Simulation summary

r2SCAN+rVV10 predicts that MoCl5 on unpassivated, bare Ru(0001) (adsorbed as the whole molecule, 0.99 per square nanometre) has a q_ads (Bader, net) of -1.02 e, a Δφ upon adsorption of 0.54 eV and a modulus of the adsorbate's Hirshfeld-projected spin magnetic moment of 1.30 μ_B.